Calculated properties

RPBE//rev-vdW-DF2 predicts that the reaction H2O2* → 2 OH* on Ir(111) precovered with 1.9 (MeCp) per nm² (cell cross-section 1.61 nm^2) (remark: no saddle was found on the path; the clean surface's cell may differ in width) has a shift in the gas-referenced energy maximum of the proposed path relative to the clean surface of -0.05 eV.

rev-vdW-DF2 predicts that the reaction AlH(CH3)2* → AlH(CH3)* + CH3* on Al-terminated γ-TiAl(110) precovered with 7.3 I per nm² (cell cross-section 1.37 nm^2) (remark: this method missed its lab check on clean surfaces' barriers; the layer has a lower arrangement that the search missed; the barrier may be too high, as the path starts above the reactants' lowest state; the surface itself rearranges; counts from the reactant's rearranged layer; the top may be too high, as its layer is in a higher form than the reactant's; the search may have missed a lower arrangement of the layer; may include a further rebuilding of the surface; no saddle was found on the path; it binds differently on the clean surface; the clean surface's value is doubtful) has a shift in the gas-referenced energy maximum of the proposed path relative to the clean surface of 1.45 eV.

rev-vdW-DF2 gives the reaction AlH3(N(CH3)3)* → AlH3* + N(CH3)3* on Al/Ni-terminated NiAl(110) precovered with 3.2 PF3 per nm² (cell cross-section 0.94 nm^2) (remark: this method missed its lab check on clean surfaces' barriers; no saddle was found on the path; the clean surface's value is doubtful) a shift in the gas-referenced energy maximum of the proposed path relative to the clean surface of 0.05 eV.

rev-vdW-DF2 predicts that the reaction IrCl(CO)3* → IrCl(CO)2* + CO* on Si-terminated IrSi(011) (axes b < a < c) precovered with 7.6 I per nm² (1.57 nm² cell) (remark: this method missed its lab check on clean surfaces' barriers; no saddle was found on the path; it binds differently on the clean surface) has a shift in the gas-referenced energy maximum of the proposed path relative to the clean surface of 3.04 eV.